First-principles data

* orthorhombic Pr2SiO4Te: r2SCAN shifted to the HSE06 gap (remark: 4f levels left out) onset of direct absorption at 1 per μm 3.08 eV, calculated onset above band gap 0.20 eV, onset of direct absorption at 10 per μm 3.38 eV, direct absorption at 589 nm 0.00 per μm, efficiency of an ideal solar cell 0.5 μm thick by direct absorption 3.6 %
* RbCr3O8 in C2/m: r2SCAN+U shifted to the HSE06 gap onset of direct absorption at 1 per μm 3.25 eV, calculated onset above band gap 0.11 eV, onset of direct absorption at 10 per μm 3.35 eV, direct absorption at 589 nm 0.00 per μm, efficiency of an ideal solar cell 0.5 μm thick by direct absorption 2.5 %